DFT results

polar orthorhombic (Pca21) Hf0.5Zr0.5O2 with Ge on 6.25% of the cation sites, (111) film at +2% biaxial strain, one quasi-random Hf15Zr15Ge2O64 cell, single domain, axis 1 the long one and 3 along the polarization as counted from fluorite
functional: LDA
remark: not checked against measurements; functionals disagree widely
piezoelectric stress coefficient e<sub>33</sub>: -1.95 C/m2

atomic Cl adsorbed on Al/Sc-terminated Al3Sc(111) precovered with 13.8 Al per nm², lateral cell area: 1.16 nm²
functional: rev-vdW-DF2
closest Cl(ads)–Al(surf) contact: 2.22 angstrom